Calculated properties

We ran RPBE on FePdAs2Se2 (space group P21) (at 10 GPa) and found that its calculated minimum direct band gap is 0.613 eV.
We ran PBEsol on a sheet of Hf4S4Te3Se (on the lattice of Ti4S4Te3Se) and found that its calculated VBM–CBM gap is 0.00 eV.
When monoclinic intermetallic PdIrCo₄Pt₂ (space group P2/m, no. 10) is calculated with PBEsol, the heat of formation is 0.04 eV atom⁻¹.
We ran SevenNet-0 (machine-learned potential) on orthorhombic ordered LaSc₂In₀.₅Ga₀.₅N₄ (space group Cmmm, no. 65) and found that its incompressibility is 184 GPa.
When orthorhombic chromium(VI) oxide (space group Ama2, no. 40) (-3.6% biaxial strain in the (001) plane, other dimensions held) is calculated with PBE+D3(BJ), the average nearest-neighbor distance is 1.623 Å, the minimum first-shell distance around O is 1.580 Å and the longest O–neighbour distance in the first coordination sphere is 1.746 Å.
When monoclinic Ti₂SiO₆ (space group C2, no. 5) is calculated with PBEsol (remark: doubtful), the harmonic mean of the directional hole effective masses is 2.214 mₑ.
When La2Mn3Si2 (space group P21/c) is calculated with PBE, the volume per atom is 20.3 Å³ per atom.
When orthorhombic perovskite barium titanium oxide is calculated with PBE, the longest Ti–neighbour distance in the first coordination sphere is 2.003 Å.
We ran PBE on orthorhombic iridium nickel silicide IrNiSi₂ (space group Pmn2₁, no. 31) (+3% biaxial strain in the (001) plane) and found that its volume per atom is 14.0 Å³ per atom.
When trigonal SnSi₂C₃ (space group P3m1, no. 156) is calculated with PBE, the harmonic mean of the directional hole effective masses is 0.458 mₑ, the GH is 121.8 GPa, the Hill-averaged Young's modulus is 290.4 GPa, the elastic modulus C11 is 346.4 GPa and the elastic modulus C12 is 67.49 GPa.
When cubic calcium hafnium oxide (space group Pm-3m, no. 221) (on the lattice of CaTiO3) is calculated with r²SCAN, the electron effective mass m* is 0.45 mₑ.
When orthorhombic ordered YAlGe₀.₅Si₀.₅ (space group Amm2, no. 38) is calculated with PBEsol, the volume per atom is 19.5 Å³ per atom.
When a sheet of MoS2 is calculated with PBE (remark: without LO-TO splitting), the highest phonon wavenumber at q = 0 (without LO–TO splitting) is 458 cm^-1.
When monoclinic scandium yttrium tantalum oxide ScYTa₂O₈ (space group C2, no. 5) is calculated with PBEsol (remark: doubtful), the electron effective mass m* is 1.40 mₑ.
When monoclinic cobalt gold nickel silicide CoAuNi₂Si₄ (space group Pm, no. 6) is calculated with r²SCAN, the mean density of states in a window of roughly ±0.2 eV centred on EF is 0.288 states/eV per atom.
When orthorhombic hafnium zirconium niobium oxide Hf₂ZrNbO₈ (space group Pmm2, no. 25) (-0.75% biaxial strain in the (001) plane) is calculated with SevenNet-l3i5 (machine-learned potential), the volume per atom is 11.3 Å³ per atom.